Calculated properties

At the DFT (r2SCAN) level, Zr3Mn2Ga6 (Pmmn) shows a volume of 17.0 A^3/atom. At the the study of adsorption in HSE06+D4 (starting from r²SCAN's structures) level, Ca2CeO4(010) (Pbam) shows a ΔE_ads of H (HSE06-D4) of -0.21 eV.